Calculated properties

| compound | symmetry | system | theory | valence band maximum below the vacuum level [eV] | observed |
|---|---|---|---|---|---|
| (0001)-oriented CdI2-type zinc hydroxide surface | - | - | r2SCAN+rVV10 | 3.97 | - |
| AlGeS | R-3m | (0001) surface | r2SCAN+D4 | 4.07 | - |
| (0001)-oriented CdI surface | #164 | - | r2SCAN+D4 | 5.96 | - |
| (001)-oriented Li₂WS₄ surface | #121 | - | r2SCAN+rVV10 | 6.87 | - |
| KCoS2 | R-3m | (10-14) surface, no spin | r2SCAN+rVV10 | 3.81 | - |
| (100)-oriented cristobalite-like germanium diselenide surface | #122 | - | r2SCAN+rVV10 | 5.65 | - |
| (001)-oriented Tl₂OBr₂Cl₂ surface | #139 | - | r2SCAN+rVV10 | 7.92 | - |
| (100)-oriented Zn₄P₆N₁₂S surface | #217 | - | DFT-r2SCAN | 5.52 | - |
| (0001)-oriented Ca₃O₂(OH)₂ surface | #166 | - | r2SCAN+rVV10 | 4.40 | - |
| (001)-oriented Ce₇N₈Te₂ surface | #12 | - | r2SCAN+rVV10 | 3.01 | - |
| 3C-SiC | F-43m | (110) surface | r2SCAN+rVV10 | 5.70 | SiC (cubic, F-43m): ionisation energy = 7 eV (photoemission threshold) |
| (101̄2)-oriented AgScSe₂ surface | #164 | - | r2SCAN+rVV10 | 5.71 | - |